First-principles data

r2SCAN predicts that platinum iridium silicide (PtIrSi2) (Pm) (in the PtNiSi2 lattice) has a mean distance to the nearest neighbour of 2.364 Å and a mean distance from the Ir site to its 10 nearest neighbours of 2.575 Å.

SevenNet-l3i5 (machine-learned potential) gives zinc aluminum lead oxide (ZnAl2PbO6) (P-6m2) a formation energy of -1.47 eV per atom.

MACE-MPA-0 (machine-learned potential) gives Ta2AsP (Imm2) (+1.5% uniaxial strain along [010]) an energy relative to the unstrained cell of 3.064 meV/atom and a uniaxial stress, positive in tension of 3.978 GPa.

r2SCAN gives tantalum tungsten molybdenum phosphide (TaWMo2P4) (Amm2) (biaxially strained by +2% in the (001) plane, cell otherwise fixed) a calculated band gap of 0.00 eV.

PBE predicts that indium gallium aluminum nitride (InGa3AlN5) (Cm) (+1% [100] uniaxial strain) (remark: doubtful) has a hole mass (harmonic mean over directions) of 0.367 m_e.

LDA (VWN) gives cubic perovskite YAlO3 (Pm-3m) a mean electron effective mass of 0.45 electron masses.

revTPSS gives ordered PtGe0.125Si0.875 (Pm) (remark: doubtful: it includes the strain energy of another functional's geometry) a formation energy of -0.67 eV per atom.

r2SCAN gives the Re-Ir compound Re3Ir (I4/mmm) a lattice constant a of 3.875 Å, a lattice constant c of 7.752 Å, a density of 21.42 g/cm³, a mean distance to the nearest neighbour of 2.740 Å, a shortest distance from Ir to its first shell of neighbours of 2.740 Å and a longest distance from Ir to its first shell of neighbours of 2.740 Å.